AlClF(ads) on NiAl(100) with Al termination / rev-vdW-DF2 / shortest bond from adsorbate Al to surface Al: 2.69 Å / shortest bond from adsorbate F to surface Al: 1.83 Å / Al-Cl bond length within the adsorbate: 2.12 Å / Al-F bond length within the adsorbate: 1.88 Å